* Al at the [001] Σ13 (320) symmetric tilt grain boundary in fcc Cu, areal solute density 1/0.69 nm⁻²: RPBE (remark: the same calculation in r2SCAN missed its lab check) segregation energy from a substitutional site in bulk Cu (negative if bound) (most stable site) -0.12 eV